With r²SCAN+rVV10, we obtain for CdAs₂ (space group P4₁2₁2, tetragonal) a cadmium 4d occupation number per atom of 10, a band center ε_4d − E_VBM of occupied Cd states of -8.36 eV, an arsenic 4s occupation number per atom of 1.7, a band center ε_4s − E_VBM of occupied As states of -10.69 eV, an arsenic 4p occupation number per atom of 3.7 and a band center ε_4p − E_VBM of occupied As states of -2.76 eV.